Simulation summary

InGaZnO4 (amorphous, low density, 4.75 g/cm³), O atom (bonded to 3 In; 3.19 Å from the defect) at interstitial H (charge -1; as a hydroxyl; nearest metals In at 2.7 Å, In at 2.8 Å, In at 2.8 Å, Ga at 2.8 Å and Ga at 2.9 Å) by HSE06 on r2SCAN geometries (remark: such values missed their lab check; a learned potential made the glass; it may ionize in a larger cell; metals trap two of the electrons, and in HSE06 such forms are almost never as stable as charge +1; includes a lasting rearrangement of the glass) => oxygen-17 quadrupolar coupling C_Q 5.76 MHz
In-Ga-Zn oxide (amorphous, 3:1:2 metal atomic ratio), O atom (bonded to 2 In and 1 Zn; 3.15 Å from the defect) at an O vacancy (charge +2; the missing O was bonded to 1 In, 1 Ga and 2 Zn; nearest metals Zn at 2.3 Å, In at 2.7 Å, Zn at 2.7 Å, Ga at 2.9 Å and Ga at 3.3 Å) by r2SCAN (remark: such values missed their lab check; a learned potential made the glass) => oxygen-17 quadrupolar coupling C_Q 4.58 MHz, EFG tensor asymmetry 0.44
gaseous TeOF2, name: difluorooxotellurium by PBE0-D3(BJ)//ωB97X-D3(BJ) (remark: this method's mean absolute error is over its lab check's limit) => EA (adiabatic) 2.13 eV
reaction Ti(N(CH3)2)2(Cp)* → Ti(N(CH3)2)(Cp)* + N(CH3)2* on Si-terminated C54-TiSi2(111) by harmonic transition-state theory on optB88-vdW//rev-vdW-DF2 (remark: the same calculation in rev-vdW-DF2 missed its lab check on barriers) => base-10 logarithm of the forward reaction rate constant in s⁻¹ at 200 °C 10.8, base-10 logarithm of the forward reaction rate constant in s⁻¹ at 300 °C 11.3, base-10 logarithm of the forward reaction rate constant in s⁻¹ at 400 °C 11.7, log10(k_rev/s⁻¹) at 300 °C, per site at unit coverages 5.9
monoclinic ZrO2, hydrogen interstitial defect, direction-averaged, q = +1, n_def = 1e20 cm⁻³, carrier-phonon scattering not included by PBEsol (partly with r2SCAN force constants) + T-matrix and Boltzmann transport (remark: the same calculation in r2SCAN missed its lab check on dopants that give free carriers; the defect's scattering is probably a little low; the host's anharmonic force constants fit less well than usual) => reduction in lattice thermal conductivity at room temperature 3.7 %, Δ(1/κ) at room temperature 3.6 m K/kW
oxygen interstitial (O_i) in a-In-Ga-Zn-O with In:Ga:Zn = 2:3:1, site with a peroxo group for q = 0, binding Ga (1.94 Å) and In (2.12 Å) through one O, Ga (2.00 Å) and In (2.61 Å) through the other by r2SCAN (remark: a learned potential made the glass; not checked against measurements, and a related check on crystals missed; the RPA puts such levels lower in energy; one site in one model; includes a lasting rearrangement of the glass) => trap depth E_c − E_t (2-/0) 1.34 eV
polar orthorhombic HfO2 (space group Pca2_1) with 6.25% of the cations replaced by Al and 6.25% by Ta, zero pressure, one Hf28Al2Ta2O64 SQS by r2SCAN+rVV10 (remark: not checked against measurements) => bulk modulus K (VRH) 208 GPa, Hill-averaged shear modulus 112 GPa
diamond cubic Si in Fd-3m, osmium interstitial defect, total spin moment of 1 μB in the +1 charge state and 2 μB in the 0 charge state by r2SCAN (remark: this method missed its lab check) => trap level E_t − E_v (0/+) 0.13 eV, trap depth E_c − E_t (0/+) 0.64 eV [observed: Si (Fd-3m): defect level above the valence band 0.3 eV (for Os, donor, interstitial (uncertain))]